- F2 adsorbed on α-cristobalite SiO2(101) with 2.4 –OSi(CH3)3 and 2.4 –OH per nm², coverage 0.61 per nm², reacted: split into F (on Si) and CH3F (with CH3 from the surface, unbound), 1 F-F bond opened: rev-vdW-DF2//r²SCAN+rVV10 (remark: not checked against measurements; one of several forms of this termination; other products may be lower) reactive adsorption energy from the gas (negative if exothermic) -6.41 eV